compound & symmetry & case & method & substitutional energy [eV] \\
\hline
Rb2NbCl6 & Fm-3m & Sb substituting for Nb, 1 in 4 & r2SCAN+SOC & 2.06 \\